Calculated properties

DFT (PBEsol) predicts that the (10-10) surface of ErNiAl intermetallic (P-62m) (film thickness 6.0 Å) has a net spin moment of 0.82 Bohr magnetons per atom.

MACE-MPA-0 (machine-learned potential) predicts that the (1 1 0) surface of zirconium nickel gallium antimonide Zr₂Ni₂GaSb (I-42d) (film thickness 4.2 Å) has a surface energy γ of 1.58 J/m².

HSE06 hybrid DFT predicts that the rubidium potassium arsenide RbK₅As₂ (P3m1) (remark: doubtful) has a hole conductivity effective mass (directional harmonic mean) of 1.775 m_0.

N12 predicts that a neutral silver self-interstitial in NiAuAgIn₂ intermetallic (P3m1) (30 atoms/cell) has an electronic density of states near the Fermi level (within about 0.4 eV) of 0.484 states/eV per atom.